Simulation summary

r²SCAN gives the TaTi2SiC4 (11-20) surface [P3m1, No. 156] (4.9 Å thick film) a density of states within about 0.2 eV of the Fermi level of 0.173 states/eV per atom. PBEsol gives the Cu6Al (11-20) surface [R-3m, No. 166] (6.5 Å thick film) (remark: doubtful) a density of states within about 0.2 eV of the Fermi level of 0.210 states/eV per atom. SCAN+rVV10 gives the (0001) surface of Ni3Fe [P63/mmc] (6.0 Å film) a density of states within about 0.2 eV of the Fermi level of 0.662 states/eV per atom and a largest spin moment on one atom of 3.211 μB. r²SCAN predicts that the sodium nickel oxide (010) surface [P21/c, No. 14] (7.5 Å thick film) has a density of states within about 0.2 eV of the Fermi level of 0.259 states/eV per atom, a spin polarisation near the Fermi level of 99.84 % and a largest spin moment on one atom of 1.498 μB. PBEsol predicts that the rocksalt cerium antimonide (110) surface (13.3 Å thick film) has a density of states within about 0.2 eV of the Fermi level of 4.554 states/eV per atom, a spin polarisation near the Fermi level of 89.19 % and a largest spin moment on one atom of 0.934 μB. PBEsol predicts that the TaRhCoZn (110) surface [F-43m, No. 216] (8.5 Å thick film) has a density of states within about 0.2 eV of the Fermi level of 0.634 states/eV per atom and a largest spin moment on one atom of 0.000 μB. PBEsol predicts that ScTi2Zn6 [P6/mmm, No. 191] has a density of states within about 0.2 eV of the Fermi level of 0.845 states/eV per atom, a shear modulus (Hill average) of 64.07 GPa, a Young's modulus (Hill average) of 160.1 GPa, an elastic constant C11 of 224.4 GPa, an elastic constant C12 of 56.16 GPa and an elastic constant C13 of 72.67 GPa. PBEsol predicts that the PdZn5 (110) surface [Amm2, No. 38] (3.5 Å thick film) (remark: doubtful) has a density of states within about 0.2 eV of the Fermi level of 0.365 states/eV per atom.